Computed values

formula  case  theory  remark  result
monoclinic ZrO2  Nb_Zr-V_O, charge -2, spin 1/2, on the O site with 4 Zr at a mean 2.21 Å, about C1 symmetry, nucleus: Zr with 6 O at 2.08 to 2.26 Å, 3.2 Å from the atom with the most spin  PBEsol on HSE06 geometries  -  net spin within the atom's Voronoi cell 0.031 electrons
N-doped monoclinic Hf0.5Zr0.5O2 (P21/c) with N on 3.12% of anion sites and charge-compensating vacancies on 1.56% of O sites  coherent with the (111) plane of the polar phase at 0% biaxial strain, in its own most stable orientation, one SQS supercell (Hf16Zr16O61N2)  HSE06 on r²SCAN+rVV10 geometries  not checked against measurements; the monoclinic phase is strongly distorted  energy referenced to the polar Pca21 film 9.7 meV per formula unit